DFT results

monoclinic HfO₂ (P2₁/c), Tiᵢ, net spin moment: 1 μB for charge +3, 0 μB for charge +2 by DFT-r2SCAN (remark: the spin is unsure; such values missed their lab check) → relaxation energy (charge +3, from the geometry of charge +2) 0.84 eV, Huang Rhys factor (charge +3, from the geometry of charge +2) 25, effective phonon energy (charge +3, along the +3/+2 configuration coordinate) 26 meV, relaxation energy (charge +2, from the geometry of charge +3) 0.87 eV, Huang Rhys factor (charge +2, from the geometry of charge +3) 28, effective phonon energy (charge +2, along the +3/+2 configuration coordinate) 24 meV